Y4AsN2Se [#10] by HSE06 → calculated energy gap 0.0 eV
Rb2SrCdBi2 [#115] by LDA → calculated energy gap 0.0 eV
YGe3 [Cmcm], +2% biaxial strain in the (100) plane by LDA → calculated energy gap 0.0 eV
Sn2ZnS2Se [#36] by PBEsol → calculated energy gap 0.6 eV
Sn2Si4GeC [Pm] by vdW-DF3-opt1 → calculated energy gap 0.0 eV
Ba2MnNbO6 [#225], ferromagnetic configuration by HSE06 → calculated energy gap 0.0 eV
Nb5Ir [Cmmm], at 12 GPa by r2SCAN → calculated energy gap 0.0 eV
Cu2ZnSiS4 [Pmn21], +1.5% uniaxial strain along [001], other dimensions held by DD-r²SCANH → calculated energy gap 2.7 eV; vs experiment: unstrained Cu2ZnSiS4 (orthorhombic, wurtzite-derived, Pmn21): band gap = 3.04 eV
Ti3Cu2Ga3 [#189] by HSE06 → calculated energy gap 0.0 eV
CuS2F [C2221] by LDA → calculated energy gap 0.0 eV
La3Cu [#62], (001) biaxial strain, ε = +1.5% by LDA → calculated energy gap 0.0 eV
BaRu2SiP [I4mm], -2% uniaxial strain along [001] by HSE06 → calculated energy gap 0.0 eV